DFT results

lithium strontium phosphide (LiSrP) in P4/nmm, #129 | r2SCAN meta-GGA | mh* (harmonic average over directions): 0.373 m_0
thallium zirconium bromide (Tl2ZrBr6) in R-3, #148 | r²SCAN+rVV10 | mh* (harmonic average over directions): 1.422 m_0
ordered AlP0.25As0.75 in P-4m2, #115 | rSCAN | mh* (harmonic average over directions): 0.287 m_0
InCdF3 in Pm-3m | mBJ | mh* (harmonic average over directions): 2.215 m_0
Al4Br4S2SeTe in P1, #1 | r²SCAN+D3(BJ) | mh* (harmonic average over directions): 1.301 m_0 | highest zone-center phonon frequency of the computed cell: 495.4 cm-1 | enthalpy of mixing ΔH_mix from the P-1 end members Al2SeSBr2 and Al2TeSBr2: 4.770 meV atom⁻¹
rubidium lithium zirconium fluoride (RbLiZrF6) in P312, #149 | HSE06 hybrid DFT (remark: doubtful) | mh* (harmonic average over directions): 6.377 m_0
BrHIK in Pm, #6 | MVS (remark: doubtful) | mh* (harmonic average over directions): 0.860 m_0
GeSe3Sn2 in P3m1, #156 | r2SCAN meta-GGA (remark: doubtful) | mh* (harmonic average over directions): 0.232 m_0
beryllium cadmium zinc selenide (BeCd2Zn5Se8) in R3m, #160 | r2SCAN meta-GGA | mh* (harmonic average over directions): 0.411 m_0
tetragonal InLiO2 | GGA-PBEsol | mh* (harmonic average over directions): 1.017 m_0
ordered Bi2Te2.25S0.75 in Pm, #6 | r²SCAN+D3(BJ) | mh* (harmonic average over directions): 0.277 m_0 | highest zone-center phonon frequency of the computed cell: 247.8 cm-1 | enthalpy of mixing ΔH_mix from the Pnma end members Bi2S3 and Bi2Te3: 24.90 meV atom⁻¹
HfS3Se3Zr2 in P3m1, #156 | rev-vdW-DF2 | mh* (harmonic average over directions): 0.291 m_0